Simulation summary

According to rev-vdW-DF2, atomic F adsorbed on Si-terminated tetragonal WSi₂(112) precovered with 9.6 F per nm² (A = 1.24 nm²) (remark: the surface itself rearranges; may include a further rebuilding of the surface) has a shortest F-Si distance (adsorbate F, surface Si) of 1.61 Å.